With RPBE, we obtain for O<sub>2</sub> adsorbed on the bare (110) facet of W (non-dissociative adsorption, θ = 0.88 nm⁻²) (remark: at best metastable, as a reacted form is lower in r2SCAN+rVV10) a shortest bond from adsorbate O to surface W of 1.84 Å.

With r2SCAN+rVV10, we obtain for acetone adsorbed on bare monoclinic WO3(001) (non-dissociative adsorption, θ = 0.92 nm⁻²) a shortest bond from adsorbate O to surface W of 2.24 Å, a largest adsorption-induced change in C-C bond length of -0.025 Å and a largest change in C-O bond length on adsorption of 0.021 Å.